First-principles data

Formula	Space group	System	Method	Remark	Result
amorphous In-Zn oxide (In:Zn = 1:2)	-	O atom (neighbours Zn at 1.92 Å (which has 4 O), Zn at 1.93 Å (4 O), In at 2.25 Å (5 O), In at 2.58 Å (6 O)), defect-free, quenched sample 4, 1 eV broadening, energy scale calibrated to ZnO's measured peak	r2SCAN with a full core hole	such values missed their lab check; a learned potential made the glass	onset energy of the oxygen K-edge NEXAFS spectrum at the 0.25 Mb level 531.11 eV; O K-edge XAS intensity-weighted average energy (IWAE, 528–548 eV) 538.55 eV; O K-edge XANES peak energy (peak 1 of 3) 534.6 eV; O K-edge NEXAFS peak energy (2nd peak out of 3) 539.6 eV; oxygen K-edge NEXAFS peak position (3rd peak out of 3) 545.4 eV
OH-terminated Si(111) face (OH:Si = 1:1 in the top layer) after 7.8 OH per nm² are replaced by Cl	-	removal of one surface atom as SiCl(g), 1.15 nm² cell	rev-vdW-DF2//r2SCAN+rVV10	not checked against measurements; an upper bound	energy of removal at the most favourable site found, using surface ligands where any are needed 5.66 eV
non-crystalline Ga-Zn oxide of metal composition Ga:Zn = 1:2	-	Zn atom (bonded to 5 O; 3.58 Å from the defect) at interstitial H (charge -1; as H on metal; nearest metals Zn at 1.6 Å, Zn at 1.6 Å, Ga at 3.0 Å, Zn at 3.5 Å and Zn at 3.6 Å)	DFT-r2SCAN	not checked against measurements; a learned potential made the glass; usually not the lowest form at this charge; includes a lasting rearrangement of the glass; without the cell's charged background, about 0.2 eV higher per unit of positive charge; with the core hole its sign may differ	initial-state Zn 1s core-level binding energy shift relative to the Zn average in the defect-free film -0.67 eV; change in the atom's initial-state Zn 1s binding energy on introducing the defect -0.15 eV
wurtzite aluminum nitride	P6_3mc, hexagonal	Ca–Ca defect pair (CaAl–CaAl), charge 0, spin 1, about C1 symmetry, nucleus: Ca with 5 N at 2.16 to 2.70 Å, part of the defect, 2.27 Å from the atom with the most spin	PBEsol on HSE06 geometries	the isotropic part lacks core polarization	⁴³Ca Fermi contact coupling 3.97 MHz; anisotropic ⁴³Ca hyperfine constant b (A∥ = a + 2b) -4.57 MHz
the intermediate in the aqueous cleavage of the Si-N bond of Si(OH)3-NHSiH3 (a cluster model of silicon nitride) by HF	-	6 further explicit waters, etchant at 1 mol/L, associative path; at this point: adduct	B3LYP-D4/C-PCM	-	Si–N distance to the leaving group 1.999 angstrom; Si-F bond length (entering group) 1.702 angstrom; entering group–reaction centre–leaving group bond angle 178 deg
NiSi2	-	(597) surface, fluorite structure, unreconstructed, terrace ending in a whole Si-Ni-Si layer, vicinal to (111), lowest-energy edge termination in PBEsol at midway chemical potentials, whose least coordinated atom is Si with 5 neighbours, stoichiometric	RPBE on rescaled PBEsol geometries	not checked against measurements	work function 4.63 eV
reaction Rh(C2H4)2(Cp)* → Rh(C2H4)2* + (Cp)* on Rh(111) precovered with 3.8 NH per nm²	-	1.57 nm² cell	optB88-vdW//rev-vdW-DF2	the same calculation in rev-vdW-DF2 missed its lab check on clean surfaces' barriers; only an estimate, as no saddle converged	activation energy from the adsorbed reactant 0.92 eV
Mo3Al intermetallic	Pm-3n, cubic	Sc dopant on an Al site (ScAl), rich limits set by the pure elements or spontaneous vacancies, ignoring other compounds	RPBE on r2SCAN geometries	not checked against measurements	defect formation energy of dissolved Sc, Mo-rich chemical potentials, bulk Sc reference 0.83 eV; defect formation energy of dissolved Sc, Al-rich chemical potentials, bulk Sc reference 1.75 eV
tungsten disilicide (WSi2)	I4/mmm, tetragonal	V dissolved, rich limits set by the pure elements or spontaneous vacancies, ignoring other compounds	PBEsol on r2SCAN geometries	the same calculation in r2SCAN missed its lab check; may not be converged with the cell's size; this route is in doubt	W-rich equilibrium activation enthalpy of diffusion via V_W, with its most stable site as the zero of energy 9.99 eV; Q (V_W mechanism, equilibrium, Si-rich, from the most stable site) 8.65 eV
HfO2	Pca21	interstitial Ag	DFT-r2SCAN	this charge state isn't settled	net atomic charge of Ag from Bader analysis, defect charge state -5 -0.83 e
ordered Hf0.5Zr0.5O2	Pc, monoclinic	H–Ga defect pair (H_i–Ga_Hf), polar orthorhombic phase, Hf and Zr in alternate (001) planes, charge +1, spin 1/2, about C1 symmetry, nucleus: Zr with 7 O at 2.04 to 2.28 Å, 2.14 Å from the atom with the most spin	r2SCAN on HSE06 geometries	a lower, rearranged state exists; the sign means little, as η is near 1	⁹¹Zr quadrupole coupling constant CQ 13.8 MHz
Ni2Al3 intermetallic	P-3m1, trigonal	N_i migration, in the fastest direction, within the (001) plane, under 1 bar each of NH3 and H2, as if the solution stayed dilute and no compound formed	PBEsol + harmonic transition-state theory on rescaled r2SCAN geometries and vibrations	not checked against measurements; the lowest interstitial has a host atom off its site, which may take a high barrier to reach; in the undisturbed crystal it would dissolve less, bind to vacancies more strongly and perhaps move faster; the barrier within one plane is at rougher settings; one hop wasn't confirmed by a DFT saddle, so a barrier may be higher; reaching this path from the most stable site may cost more	log10 permeability in atoms/(m·s) at 100 °C -5.3; log10 permeability in atoms/(m·s) at 400 °C 7.3; log10 permeability in atoms/(m·s) at 800 °C 13.4
amorphous oxide with a metal composition of In:Ga:Zn = 1:3:2	-	O atom (bonded to 2 Ga and 1 Zn at 1.84 to 1.94 Å), defect-free, quenched sample 8	HSE06 on r2SCAN geometries	such values missed their lab check; a learned potential made the glass	oxygen-17 quadrupolar coupling C_Q 6.19 MHz
pristine (111) facet of Al	-	ordered monolayer of the alcohol C12H26O (R-OH → RO* + ½ H2, R = dodecyl), 4.84 molecules per nm², 1 per cell	optB88-vdW on rev-vdW-DF2 geometries	this kind of calculation missed its lab check; such changes were mostly too negative; noisy by about 0.05 eV; a thicker slab binds a little more weakly	Φ_coated − Φ_uncoated -2.21 eV
sapphire (aluminum oxide)	-	As dopant on an O site (AsO), in the growth that favours it most, with chemical potentials relative to the elements of 0 eV for As and -4.68 eV for O	r2SCAN with HSE06 band edges	an unsure finite-size correction; not checked against measurements	formation energy (charge +6, Fermi level at VBM) -7.25 eV; formation energy (charge +4, Fermi level at VBM) -5.91 eV
intermediate of the gas-phase ligand exchange between HfF4 and Al(N(CH3)2)3 giving Hf(N(CH3)2)F3 and Al(N(CH3)2)2F	-	singlet, with both the old and the new bonds	ωB97X-D3(BJ)	-	S_rel (298 K, 1 bar, separated reactants as zero) -178.2 J/(mol K); r_Hf–N (extra reactant–reactant bond) 2.37 angstrom; MBO(Hf–N) for the additional bond between reactants 1 and 2 0.44; Hirshfeld partial charge summed over the first reactant's atoms -0.25 e
B/c-TaN(100) (single adatom, clean distorted surface)	-	-	rev-vdW-DF2	not checked against measurements; a lower site may have been missed; a soft, vacancy-free slab, unlike the real crystal; one such structure, met by chance	adsorption energy relative to the gas-phase atom after incorporation into or restructuring of the surface -6.483 eV
inward migration of atomic oxygen at the (0001) surface of titanium	-	1.9 O atoms/nm², from its most stable site on the surface to that up to 2.15 Å deep	BEEF-vdW + harmonic transition-state theory on rescaled rev-vdW-DF2 geometries and vibrations	the same calculation in rev-vdW-DF2 missed its lab check; magnetic, but relaxed without spin	decadic logarithm of the 200 °C rate coefficient in s⁻¹ -5.6; decadic logarithm of the 300 °C rate coefficient in s⁻¹ -2.4; decadic logarithm of the 400 °C rate coefficient in s⁻¹ -0.1
an O vacancy with added H near the interface of amorphous HfO2 on amorphous Al2O3	-	0.1 Å into the amorphous Al2O3 from interface 1	DFT-HSE06	one site in one model; the passivant doesn't stay bonded at the defect	distance from the H atom to its nearest bonded neighbor, O, in the +2 charge state 0.987 angstrom; net atomic charge on the H atom from IAO population analysis, charge state +2 0.36 e; Hirshfeld spin on the main spin-bearing atom, Hf, q = +2 0.29 Bohr magnetons
rutile germania	P4_2/mnm, tetragonal	As dopant on a Ge site (AsGe), net spin 1 μB at charge 0 and 0 μB at charge -1	DFT-HSE06	one charge is never the lowest (negative U); such barriers missed their lab check, and real ones can be far lower	classical electron capture barrier at charge 0 from the configuration coordinate diagram 0.12 eV; hole capture barrier Eb (classical, CCD, initial charge state q = -1) 1.28 eV
(110) face of GaSb with no preadsorbed species	-	etch step *SbH + HBr(g) → Br (on 1 Ga) + *SbH-H (HBr splitting its H-Br bond; once the site has reacted with 1 HBr), 1.58 nm² cell	rev-vdW-DF2//r2SCAN+rVV10	not checked against measurements; a barrierless path may exist	E_act (adsorbed reactants → TS) 0.60 eV; transition-state energy minus the sum of the isolated reactant energies -0.10 eV; backward activation energy Ea,b 0.50 eV
cobalt monosilicide (CoSi)	P2_13, cubic	freestanding 0.62-nm-thick (110)-oriented thin film, 12 atomic layers, both faces Si-terminated and cut 0.58 Å above the next Co/Si layer, with 3.7 Cl atoms/nm² adsorbed in an ordered layer on the top face	RPBE on rescaled r2SCAN geometries	this method missed its lab check on elements' work functions	WF (avg. of top and bottom faces) 4.70 eV
gas-phase dissociative ionization e⁻ + S(NHMe)(NEtMe) → S(NEtMe)⁺ + NHMe + 2 e⁻	-	-	ωB97M-V//ωB97X-D3(BJ)	not checked against measurements	thermochemical threshold at 0 K 9.82 eV
amorphous oxide with a metal composition of In:Ga:Zn = 2:3:1	-	Ga atom (bonded to 4 O; 2.27 Å from the defect) at an O vacancy (charge +2; the missing O was bonded to 2 Ga and 1 Zn; nearest metals Ga at 1.7 Å, Ga at 2.3 Å, Zn at 2.5 Å, Ga at 3.4 Å and Zn at 3.7 Å)	DFT-r2SCAN	not checked against measurements; a learned potential made the glass; includes a lasting rearrangement of the glass; without the cell's charged background, about 0.2 eV higher per unit of positive charge; with the core hole its sign may differ	initial-state Ga 1s core-level binding energy shift relative to the Ga average in the defect-free film 0.35 eV; change in the atom's initial-state Ga 1s binding energy on introducing the defect -0.06 eV